Computed values

4H-SiC (P63mc), O on C's site next to Ti on Si's site, 4H polytype, charge +1, spin 1/2, on the hexagonal site of C and the quasi-cubic site of Si, about Cs symmetry, nucleus: C with 3 Si at 1.83 to 1.85 Å and 1 Ti at 2.00 Å, 2.0 Å from the atom with the most spin, mean of 2 alike by r2SCAN on HSE06 geometries (remark: in a test radical the isotropic part was over 25% off the all-electron value) => isotropic ¹³C hyperfine coupling a -10.5 MHz, axial ¹³C hyperfine coupling b (A∥ = a + 2b) 0.68 MHz
cubic diamond (C), substitutional Au dopant (Au_C), charge +1, spin 1, about C3v symmetry, nucleus: C with 4 C at 1.51 to 1.56 Å and 1 Au at 2.52 Å, 2.52 Å from the atom with the most spin, mean of 3 alike by HSE06 => isotropic ¹³C hyperfine coupling a -7.29 MHz, axial ¹³C hyperfine coupling b (A∥ = a + 2b) 0.53 MHz, net spin on the atom (in its Voronoi cell) -0.003 electrons, net s spin on the atom (in its PAW sphere) -0.002 electrons, net p spin on the atom (in its PAW sphere) -0.007 electrons